First-principles data

Crystal & System & Functional & Remark & Result \\
\hline
Ag at the coincidence interface of Mo(110) with N-terminated wurtzite AlN(000-1) & one solute atom per 0.84 nm², matched at 6:5 surface cells, rotated by 19.5°, AlN strained by 1.4% and -0.6% & RPBE & the same calculation in r2SCAN missed its lab check; an idealized interface, with no sites tried inside the AlN; includes a transfer of charge that parted faces wouldn't have & change in Griffith work of interfacial separation per solute atom (Rice-Wang, negative if embrittling), solute on the AlN fracture surface -1.11 eV \\
Ru-for-Si substitution at the Σ5 (310)[001] STGB of fluorite CoSi$_2$ & Γ = 1/0.89 atoms/nm² & r²SCAN & not checked against measurements; the host has moments that may be an artifact; the fracture surfaces are metastable & Rice-Wang change in work of separation per solute atom, solute at its most stable site on either fracture surface (negative if embrittling) -1.02 eV; change in work of separation per area, solute in the most favourable surface site on either side of the fracture -0.18 J m⁻²; free-surface segregation energy ΔE$_{seg}$^FS in CoSi$_2$, relative to the solute on a substitutional bulk site, for the most stable site on either fracture surface (negative = segregation favored) -2.31 eV \\